We ran PBEsol+SOC on a (001)-oriented surface of tetragonal potassium uranate (K2UO4) (I4/mmm) (13.2 Å thick layer) (remark: doubtful: it includes the strain energy of another functional's geometry) and found that its E_surf is 0.21 J/m2.
We ran r²SCAN on monoclinic Ca5MgTe5S (Cm) and found that its heat of formation is -1.81 eV per atom.
We ran GGA-PBEsol on the point defect Te(S) in rhombohedral Cs4SSe (R-3m) (substituted fraction x = 1/4) and found that its calculated largest spacing between adjacent energy levels near the Fermi level is 1.875 eV and its calculated gap between the highest occupied and lowest unoccupied levels is 1.875 eV.
When orthorhombic Hf3Zr2ScCoBi2 (Ama2) is calculated with MACE-MPA-0 (machine-learned potential), the aggregate shear-wave velocity VS is 2.131 km/s and the elastic Debye temperature θD is 253.6 K.
We ran r²SCAN on the point defect Se(Sn)× in trigonal Pb2SnSeTe2 (P3m1) (24 atoms per supercell, pure elements as reference) and found that its formation energy is 1.87 eV.
We ran HSE on the point defect Vac(P)× in orthorhombic Ga5NP2As2 (Imm2) (30 atoms per supercell, pure elements as reference) (remark: doubtful: it includes the strain energy of another functional's geometry) and found that its formation energy is 3.41 eV.
When the (001) surface of Nb2Sn3 (Cmce) (10.6 Å film) is calculated with PET-MAD-S 1.6 (machine-learned potential), the E_surf is 1.57 J/m2.
When monoclinic HfTeSe4 (P2/m) is calculated with r2SCAN+D3(BJ), the V/N is 26.7 Å3/atom.
When the (110) surface of Rb2TeSe2 (Cmc21) (19.0 Å film) is calculated with LDA (remark: doubtful: it includes the strain energy of another functional's geometry), the E_surf is 0.32 J/m2.
We ran HSE12s on tetragonal IrNiCu2(110) surface (P4mm) (7.4 Å thick layer) and found that its density of electronic states g(E) within roughly 0.2 eV on either side of the Fermi level is 0.509 states/eV per atom.
When monoclinic RhAuGa3 (C2/m) is calculated with HSE, the calculated band gap is 0.00 eV.
We ran r²SCAN on La substituting for Sc in rock-salt ScSe (Fm-3m) (1 in 16) and found that its a is 5.511 Å, its average bond length at the dopant site (6 nearest neighbors) is 2.894 Å and its ΔV/V (per-atom volumes) is 2.759 %.
We ran PET-OMat-S (machine-learned potential) on monoclinic Y6PSe3S2(010) surface (C2/m) (11.8 Å thick layer) and found that its E_surf is 0.79 J/m2.
We ran HSEsol on orthorhombic BaPdS2(110) surface (Cmcm) (17.0 Å thick layer) and found that its electron affinity (EA) is 2.72 eV.
We ran r²SCAN on orthorhombic Hf4Zr2CoBi2 (Amm2) and found that its calculated band gap is 0.00 eV.
We ran GGA-PBEsol on the point defect Va(Ta)× in hexagonal Ta2VFe3 (P63/mmc) (36 atoms per supercell, pure elements as reference) and found that its formation energy is 3.59 eV.
When tetragonal CaZn2GaAl(100) surface (I-4m2) (8.1 Å thick layer) is calculated with HSE (remark: doubtful), the work function φ is 3.86 eV.
We ran r²SCAN on the point defect P(i)× in rhombohedral La8AsP3Te4 (R-3m) (32 atoms/cell) and found that its density of electronic states g(E) within roughly 0.4 eV on either side of the Fermi level is 0.402 states/eV per atom.
When orthorhombic PtGeS(100) surface (Pca21) (11.7 Å thick layer) is calculated with LDA (remark: doubtful: it includes the strain energy of another functional's geometry), the E_surf is 1.42 J/m2.
We ran LDA on a neutral Se vacancy (next to 2 Mo and 1 W) in WMo3Se4Te4 (Pmm2) (24-atom cell) and found that its calculated largest spacing between adjacent energy levels near the Fermi level is 0.288 eV and its calculated gap between the highest occupied and lowest unoccupied levels is 0.288 eV.
We ran GGA-PBEsol on the point defect Cu(Si) (next to 2 Ge and 8 W) in monoclinic W10GeSi5 (C2) (substituted fraction x = 1/10) and found that its substitution energy is 0.16 eV.
We ran rVV10 on a neutral Ga vacancy (site 4 of 4) in Ga4Al4Se7S (P3m1) (48-atom cell, from the pure elements) and found that its formation energy is 1.69 eV.
When Pt substituting for Ir in TaIrNiZn (I-4m2) (1 in 8) is calculated with MS-PBEl, the density of electronic states g(E) within roughly 0.4 eV on either side of the Fermi level is 0.590 states/eV per atom.
We ran r²SCAN on the (010) surface of Ba2GaSnAs (P21/m) (4.6 Å film) and found that its electron affinity (EA) is 2.37 eV.
We ran SevenNet-0 (machine-learned potential) on the point defect Cd(Mg) (12-fold site) in monoclinic Mg8YAg4 (C2/m) (substituted fraction x = 1/16) and found that its substitution energy is -0.11 eV.
We ran r2SCAN+D4 on the point defect P(Se) in tetragonal AgAl3As2Se2 (P-4m2) (substituted fraction x = 1/8) (remark: doubtful) and found that its M_tot per cell is 0.328 Bohr magnetons and its largest atomic spin magnetic moment is 0.047 Bohr magnetons.
We ran GGA-PBEsol on orthorhombic SnHg3Se4(010) surface (Pmn21) (15.0 Å thick layer) and found that its E_surf is 0.11 J/m2.
We ran GGA-PBEsol on a (100)-oriented surface of orthorhombic manganese aluminum (MnAl) (Pmma) (8.5 Å thick layer) and found that its magnetization M is 1.21 μ_B/atom.
We ran SevenNet-0 (machine-learned potential) on tetragonal LaAgCuGe2 (I-4m2) and found that its bulk modulus K is 84 GPa.
We ran PBEsol+D3(BJ) on monoclinic Ga2Al3P5(100) surface (C2) (17.3 Å thick layer) and found that its electron affinity (EA) is 4.44 eV.
When S substituting for As (site 5 of 6) in In7As6Sb (P1) (1 in 12) is calculated with PET-OMat-S (machine-learned potential), the substitution energy is -0.45 eV.
When monoclinic hafnium dioxide(100) surface (P21/c) (5.0 Å thick layer) is calculated with HSE, the E_surf is 1.67 J/m2.